Computed values

With r2SCAN on HSE06 geometries, we obtain for a Ti–F defect pair (Ti_Si–F_i) in 4H-carborundum (4H polytype, charge 0, spin 1/2, on the quasi-cubic site of Si, about Cs symmetry, nucleus: C with 4 Si at 1.86 to 1.89 Å, 3.86 Å from the atom with the most spin, mean of 2 alike) (remark: this charge is never the stable one) a net spin within the atom's Voronoi cell of 0.009 electrons.